{"compound": "ordered HfTe0.5Se0.5", "space_group": "Pc", "method": "PET-OMat-S (machine-learned potential)", "transverse speed of sound in a polycrystal [km/s]": 2.388, "elastic Debye temperature [K]": 284.0}
{"compound": "Sn2GeSiO8", "space_group": "C2/m", "method": "PBEsol", "transverse speed of sound in a polycrystal [km/s]": 4.318, "elastic Debye temperature [K]": 657.5}
{"compound": "Ag2SiTe3", "space_group": "Cmc21", "method": "PBEsol", "transverse speed of sound in a polycrystal [km/s]": 1.625, "elastic Debye temperature [K]": 176.4}
{"compound": "SrPbO3 (strontium plumbate)", "space_group": "C2/m", "method": "PBEsol", "transverse speed of sound in a polycrystal [km/s]": 1.729, "elastic Debye temperature [K]": 229.5}
{"compound": "CsSnCl2Br", "space_group": "Cm", "method": "PBEsol", "transverse speed of sound in a polycrystal [km/s]": 1.158, "elastic Debye temperature [K]": 117.4}
{"compound": "BeCd3TeSe3", "space_group": "R3m", "method": "BEEF-vdW", "transverse speed of sound in a polycrystal [km/s]": 1.851, "elastic Debye temperature [K]": 202.8}
{"compound": "ordered Si0.25Ge0.75O2", "space_group": "C2", "method": "PET-OMAD-S (machine-learned potential)", "transverse speed of sound in a polycrystal [km/s]": 2.752, "elastic Debye temperature [K]": 362.9}
{"compound": "calcium zinc oxide Ca2ZnO3", "space_group": "Immm", "method": "BEEF-vdW", "transverse speed of sound in a polycrystal [km/s]": 3.412, "elastic Debye temperature [K]": 475.6}
{"compound": "intermetallic Pd2Al3Sn", "space_group": "Pn-3m", "method": "r2SCAN", "transverse speed of sound in a polycrystal [km/s]": 2.558, "elastic Debye temperature [K]": 324.3}
{"compound": "CsCaI3 (cesium calcium iodide)", "space_group": "Cmcm", "method": "HSE06", "transverse speed of sound in a polycrystal [km/s]": 1.286, "elastic Debye temperature [K]": 119.5}
{"compound": "barium strontium tin oxide Ba2SrSnO", "space_group": "P4/mmm", "method": "PET-OMAD-S (machine-learned potential)", "transverse speed of sound in a polycrystal [km/s]": 2.473, "elastic Debye temperature [K]": 261.2}
{"compound": "intermetallic FeCo2Mg4", "space_group": "I4/mmm", "method": "PBEsol", "transverse speed of sound in a polycrystal [km/s]": 2.735, "elastic Debye temperature [K]": 361.5}